Q: What does HSE06 on r2SCAN geometries give for an O atom (bonded to 1 In, 1 Ga and 2 Zn at 1.89 to 2.19 Å) in amorphous phase of InGaZnO4 (3 K/ps quench) (defect-free, quenched sample 7) (remark: such values missed their lab check; a learned potential made the glass)?
A: The nuclear quadrupole coupling constant C_Q of ¹⁷O is 3.04 MHz.

Task: estimate the DFT-r2SCAN result for an O atom (bonded to 3 In; 3.67 Å from the defect) at interstitial H (charge +1; as a hydroxyl; nearest metals Zn at 2.2 Å, In at 2.6 Å, In at 2.7 Å, In at 2.8 Å and In at 2.9 Å) in amorphous mixed oxide of indium, gallium and zinc in the atomic proportions 10:1:1 (remark: such values missed their lab check; a learned potential made the glass).
Answer: nuclear quadrupole coupling constant C_Q of ¹⁷O -3.20 MHz and EFG asymmetry parameter η 0.65